## α-cristobalite SiO2(101) with 2.4 OSiMe3 and 2.4 OH per nm², O atom (in a molecule with no bond to the surface; bonded to C; accepting an H bond from O) of intact adsorbed HCOOH, coverage 0.61 per nm²
PBEsol ΔSCF on r²SCAN+rVV10 geometries results
remark: not checked against measurements; one of several forms of this termination; at best metastable, as a reacted form is lower
O 1s binding energy shift relative to O bonded to C in gas-phase HCOOH: -1.44 eV

## amorphous Ga-Zn-O with Ga:Zn = 1:2, O atom (of a hydroxyl; neighbours Ga at 1.87 Å (which has 3 O), Zn at 2.03 Å (4 O), Zn at 2.15 Å (4 O); H at 1.020 Å; 1.02 Å from the defect) at an O vacancy holding two H (charge +2; as one H on metal and a hydroxyl; the missing O was bonded to 2 Ga and 1 Zn; nearest metals Ga at 1.8 Å, Ga at 1.9 Å, Zn at 2.3 Å, Zn at 2.7 Å and Zn at 3.6 Å)
r²SCAN ΔSCF results
remark: a learned potential made the glass; without the cell's charged background, about 0.2 eV higher per unit of positive charge
O 1s core-level binding energy shift relative to the O average in the defect-free film: 2.14 eV

## beta-gallium(III) oxide (#12), O self-interstitial (Oᵢ), charge 0, on the O site with 3 Ga at 1.84 to 1.94 Å, atom: O with 3 Ga at 1.84 to 1.92 Å, 2.5 Å from the defect
PBEsol ΔSCF on r²SCAN geometries results
remark: such values missed their lab check
O 1s XPS chemical shift vs. the equivalent site in the defect-free crystal: -0.22 eV
O 1s BE shift referenced to the mean over O sites in the pristine host: -0.44 eV

## layer of (100)-oriented o-Hf₀.₅Zr₀.₅O₂ with an amorphous SiO₂ underlayer, O atom (bonded to 1 Si at 1.61 Å and 1 Hf at 2.10 Å with an angle of 128°; 4.9 Å from the defect's centre; 0.7 Å into the amorphous SiO2 from the interface) at an O vacancy (charge 0; 0.4 Å into the orthorhombic Hf0.5Zr0.5O2 from the interface) in a stack
PBEsol ΔSCF on HSE06 geometries results
remark: atoms' shifts narrowly missed their lab check; one small model of the interface; the alloy is an ordered stand-in; includes this model's interface dipole
core-level O 1s binding-energy shift (relative to the mean line inside the orthorhombic Hf0.5Zr0.5O2 without the defect): -0.24 eV
initial-state part of the O 1s shift (relative to the mean line inside the orthorhombic Hf0.5Zr0.5O2 without the defect): -0.90 eV
O 1s ΔBE, final-state part (ref. mean line inside defect-free o-Hf₀.₅Zr₀.₅O₂): 0.66 eV